DFT results

- electron-impact ionization of gaseous ScCl3(py) releasing the atomic ion Cl⁺ and leaving neutral ScCl2(py), with 2 outgoing electrons, py: pyridine: PBE0-D3(BJ)//ωB97X-D3(BJ) (remark: not checked against measurements) thermochemical threshold energy at 0 K 18.18 eV